Simulation summary

WC gives AlCoRhTi [P4mm, no. 99] a density of electronic states g(E) within roughly 0.2 eV on either side of the Fermi level of 0.631 states/eV per atom and a ⟨v<sub>F</sub>⟩ of 2.669 10⁵ m/s. PBEsol predicts that ordered In<sub>0.5</sub>Al<sub>0.5</sub>N [R3m, no. 160] (remark: without LO-TO splitting) has a top zone-centre optical mode of 717 cm-1.